First-principles data

[r²SCAN] ZrAu6In (Pmm2): ε_1 at 633 nm = -1.2, imaginary part of the dielectric constant at a wavelength of 633 nm = 21
[r²SCAN+rVV10] orthorhombic HgLiCl3 (Cmc21): mean Bader atomic volume of lithium = 3.8 Å3, mean Bader atomic volume of mercury = 20.9 Å3, mean Bader atomic volume of chlorine = 31.0 Å3